DFT results

Task: estimate the r2SCAN+rVV10 result for the ligand transfer F* + SiF2Cl2 → Cl* + SiF3Cl, which hands Cl to a top Hf atom (originally bonded to 5 F and 3 O) on fluorinated (-111) facet of m-HfO2 carrying 18.3 F per square nanometre (1.31 nm² cell) (remark: the starting site has a lower form; the surface is metastable, as it has a lower form).
Answer: chlorine-hafnium distance in the transition-state geometry, for the bond that forms 2.73 Å, silicon-fluorine distance in the transition-state geometry, for the bond that forms 1.79 Å, Si-Cl separation at the saddle point (bond broken in the reaction) 2.29 Å, F-Hf separation at the saddle point (bond broken in the reaction) 2.12 Å and lower bound on the imaginary frequency of the transition state 77 1/cm